Computed values

- MoWC2 (P-1): PET-OMat-S (machine-learned potential) highest phonon frequency at q = 0 for the cell used in the calculation 621.8 cm⁻¹, E_mix (ref. WC and MoC, both Cmcm) -6.635 meV per atom